When the band of the C-H stretch of CH bonded to two C and Ru (the higher in wavenumber of 2 such; one mode per cell) at the reacting site after the step Ru(chd)(CO)3 → Ru(chd)(CO)2* + CO (chd = 1,3-cyclohexadiene) on α-cristobalite SiO2(101) with 4.9 single silanols per nm² (1.6 nm² cell) is calculated with DFT-PBEsol (remark: such values missed their lab check in r2SCAN+rVV10; the product may have lower forms), the vibrational frequency in the harmonic approximation is 3107 1/cm.